Calculated properties

YVB₂O₆ (space group No. 148), temperature: 300, grain: 50 / Boltzmann equation in PET-OMat, on a structure that the potential relaxed and DFT didn't / relative coherence contribution to the lattice thermal conductivity at room temperature (BTE, machine-learned potential) 4.84 % / fractional four-phonon scattering rate Γ4/Γ_tot of heat-carrying phonons at room temperature from the Boltzmann transport equation (BTE) using an ML interatomic potential 4.7 % / phonon mean free path at 50% cumulative lattice thermal conductivity at room temperature (BTE, machine-learning potential) 30.7 nm / a-axis lattice thermal conductivity at room temperature (BTE, machine-learned potential) 8.15 W/(m·K) / MLIP-based phonon thermal conductivity in the b direction at room temperature from Boltzmann transport theory 8.15 W/(m·K) / lattice thermal conductivity along [001] at room temperature obtained by solving the BTE with MLIP force constants 8.11 W/(m·K)
AgCu₂Sc₃Se₆ (space group No. 10) / r2SCAN / BTE-calculated LTC along the a axis at room temperature using r2SCAN 0.91 W/(m·K) / BTE-calculated b-direction phonon thermal conductivity κph at room temperature in r2SCAN 1.11 W/(m·K) / lattice contribution to the c-axis thermal conductivity at room temperature from Boltzmann transport theory at the r2SCAN level 0.47 W/(m·K) / mean free path above which phonons carry half of the heat at room temperature (Boltzmann transport, r²SCAN) 4.0 nm / direction-averaged phonon thermal conductivity of the isotopically pure crystal at room temperature from the Boltzmann transport equation with r2SCAN 0.84 W/(m·K) / fractional four-phonon contribution to the inverse lifetime of heat-carrying phonons at room temperature from Boltzmann transport theory at the r2SCAN level 20.0 %
LiTaW2ON4 (space group P-6c2), temperature: 300 / Boltzmann equation in r2SCAN / mean relative phonon linewidth at room temperature (r2SCAN) 1.6 %
CuMg₅O₆ (space group No. 51) / r2SCAN+U (remark: the magnetic order is undecided) / magnetic moment per atom 0.08 μ_B/atom
AtBr (space group No. 36) / r2SCAN+D4 / cell volume per atom 43.3 A^3/atom
BaPbTi2O6 (space group Amm2) / r2SCANh / magnetic moment per atom 0.00 μ_B/atom
bromellite (BeO), (101̄0) surface plane / r2SCAN+rVV10 / VBM depth below vacuum 7.38 eV
Co₃RhSn₃Ge₃Te₆ (space group No. 146) / AMSET without the carriers' screening of phonons (r2SCAN's bands fitted to HSE06's, with spin-orbit coupling) / polar optical phonon (POP) fraction of intrinsic electron scattering at room temperature 91 % / AMSET peak σS² along the most favourable axis divided by σS² along the least favourable axis at equal n-type doping and 300 K 1.1 / AMSET power factor at room temperature and optimal electron doping along the most favourable axis 31.2 μW/(cm K²) / AMSET n-type conductivity at room temperature for n = 10¹⁹ cm⁻³ 82 S/cm / electron drift mobility μ computed using AMSET at a carrier density of 10¹⁹ cm⁻³ and 300 K 51 cm²/Vs
Zr3B4S (space group P-6m2) / r2SCAN / ρ(300 K) 12.0 uOhm cm
Sc₂InS₄ (201̄) (space group No. 12) / r2SCAN / surface formation energy 0.34 J/m²
Cu₄B₄TeSe₇ (space group No. 1) / HSE06 / ion-clamped dielectric constant 7.80 / lowest zone-center optical phonon frequency 66 cm⁻¹ / top of the phonon spectrum at Γ with the LO–TO correction applied 652 cm⁻¹
Co₂Sn₅ (space group No. 15) / r2SCAN / formation energy per atom 0.18 eV atom⁻¹
HgS (space group No. 62) / r2SCAN+D4 / G-modulus 11 GPa / E 28 GPa
TaCoNiB₂ (space group No. 119) / r2SCAN / cell volume per atom 9.5 A^3/atom
antiperovskite Sr3SbN (space group Pm-3m), temperature: 300 / HSE06 / lattice thermal conductivity along the c axis at room temperature (BTE, HSE06) 2.77 W/(m·K)
Mg₁₃Se₇S₆ (space group No. 173) / r2SCAN / calculated energy band gap 3.64 eV
PtHfO4 (space group P2/c) / r2SCAN / lattice thermal conductivity along the most conductive direction at room temperature (BTE, r2SCAN) 23.03 W/(m·K) / κ_lat/α_linear (r2SCAN, 300 K) 5.98 MW/m
TaW₆ (space group No. 166) / r2SCAN+D4 / magnetic moment per atom 0.00 μ_B/atom
CuTa₂O₆ (space group No. 14) / r2SCAN+U / K0 196 GPa
Mg₃Si₂ (space group No. 167) / r2SCAN / magnetic moment per atom 0.00 μ_B/atom
Cu3V4WO16 (space group P-1) / r2SCANh / calculated direct band gap 2.06 eV / crystallographic density Dx 5.67 g/cm3 / formation energy with respect to competing phases 37 meV atom⁻¹
Sc₂SbTe (space group No. 194) / r2SCAN / formation energy per atom -1.27 eV atom⁻¹
ZnHfO₃ (space group No. 167) / HSE06 / calculated energy band gap 5.28 eV
MgSb₂I₂ (space group No. 160), temperature: 600, bands: hse06, carriers: electrons, doping: 19 / strained cells' levels (r2SCAN, without spin-orbit coupling) / conduction-band deformation potential 2.7 eV
BaIr₄Be₄ (space group No. 86) / r2SCAN / K0 139 GPa
Sn₂SbTe₃ (space group No. 164), start: r²SCAN / G0W0@r2SCAN / G0W0 quasiparticle lifetime of electrons 2 eV above the Fermi level 6.8 fs / mean free path for inelastic scattering of 2 eV electrons at the G0W0 level 7.4 nm / quasihole lifetime at 2 eV from one-shot GW 13.2 fs / inelastic mean free path (IMFP) of 2 eV holes from G₀W₀ 12.0 nm / mean free path for inelastic scattering of 5 eV electrons at the G0W0 level 2.0 nm
ScZrTe₃ (space group No. 160) / r2SCAN / K0 23 GPa
BaInO₃ (space group No. 221) / r2SCAN, at 300 K with vibrations / equilibrium volume at room temperature (r2SCAN + phonons) 15.42 A^3/atom
Ca₉Sn₃N₂ (space group No. 164) / r2SCAN / magnetic moment per atom 0.07 μ_B/atom
La2ZrTiO4N2 (space group P21) / Meep, on r2SCAN with the gap of HSE06 / efficiency of one zone of a flat lens at a wavelength of 532 nm 36 %
NF₃ (space group No. 147) / r2SCAN+rVV10 / cell volume per atom 13.4 A^3/atom
Cu₄CdZnO₈ (space group No. 119) / perturbation theory (r2SCAN) / ε∞ (AMSET input) 7.0